Ni-doped, O-deficient tetragonal HfO2 (P42/nmc) with Ni on 9.38% of cation sites and compensating vacancies on 4.69% of O sites, stress-free, Hf29Ni3O61 SQS supercell, one configuration; HSE06 hybrid DFT (remark: not checked against measurements; the tetragonal cell is distorted, and is tetragonal only on average); average ion-clamped dielectric constant ε_∞: 4.38